Calculated properties

Calculations on a (010) slab of Sn3HgSbAs in P21/m, monoclinic (d_slab = 6.1 Å) with MACE-MPA-0 (machine-learned potential) yield a surface energy σ of 0.3 J m⁻².
Calculations on a (010) slab of CuPtFe in Imm2, orthorhombic (d_slab = 9.1 Å) with HSE06 hybrid DFT (remark: doubtful: it includes the strain energy of another functional's geometry) yield a surface energy σ of 1.8 J m⁻².